First-principles data

| Crystal | Symmetry | System | Method | Specific surface energy [J/m2] |
|---|---|---|---|---|
| BaLu2Te4 | Pnma | (100) surface | DFT (PBEsol) | 0.43 |